Computed values

With r2SCAN meta-GGA, we obtain for Ge at the P position (GeP) (site 1 of 7) in ordered Ga0.875Al0.125P0.875As0.125 in Cm, No. 8 (1 of 14 replaced) (remark: doubtful) a net spin moment of the cell of 0.333 μB and a largest spin moment on one atom of 0.070 μB.
Calculations on Sn at the Mn position (SnMn) in Ge2MnTe4 in R-3m, No. 166 (1 of 4 replaced) with DFT-LDA yield a density of states within about 0.4 eV of the Fermi level of 0.400 states/eV per atom, a spin polarisation near the Fermi level of 27.30 %, a net spin moment of the cell of 9.789 μB and a largest spin moment on one atom of 3.915 μB.
With BLYP, we obtain for Au2SnBi in Pmmn, No. 59 a density of states within about 0.2 eV of the Fermi level of 0.417 states/eV per atom.
Calculations on a (11-20)-oriented surface of KCaSbI6 in P312, No. 149 (7.8 Å slab) with r2SCAN meta-GGA yield an electron affinity of 3.90 eV.
Calculations on In substituting for Si in CsCl-type RuSi in Pm-3m (1 in 16) with r2SCAN meta-GGA yield a lattice constant a of 2.933 Å, a mean distance from the doped site to its 8 nearest neighbours of 2.631 Å and a change in volume per atom of 1.972 %.
Calculations on Pt at the Ga position (PtGa) in L21 FeCo2Ga (1 of 8 replaced) with r2SCAN meta-GGA yield a lattice constant a of 5.704 Å, a mean distance from the doped site to its 8 nearest neighbours of 2.495 Å and a change in volume per atom of 1.734 %.
Calculations on a sheet of Hf2TiSe6 in P-31m, No. 162 (2-layer stack) with r²SCAN+rVV10 yield an ionization energy of 5.67 eV.
Calculations on a sheet of ZrTi2SnSe8 in P2/m, No. 10 (1 monolayer) with optPBE-vdW yield a formation energy of -0.87 eV/atom.
Calculations on a (010) film of NiCu2Al2 (about 7 Å thick ({001} on the underlying tetragonal axes)) with HSE06 hybrid DFT yield a work function of 4.40 eV.
Calculations on a neutral Ti vacancy defect (VTi) (site 2 of 2) in Ti3PtSe6 in R-3, No. 148 (30 atoms per supercell) with r2SCAN meta-GGA yield a mean outward shift of the defect site's first shell of neighbours of -0.030 Å and a largest shift of a host atom of 0.210 Å.
Calculations on MgCu2O3 in Pmmn with optB86b-vdW yield a density of states within about 0.4 eV of the Fermi level of 0.360 states/eV per atom.
With HSE06 hybrid DFT, we obtain for Ti4CoRu5Ir2Al4 in I4mm, No. 107 (dopants close together) (remark: doubtful: it includes the strain energy of another functional's geometry) an interaction energy of the pair (negative for attraction) of 0.210 eV.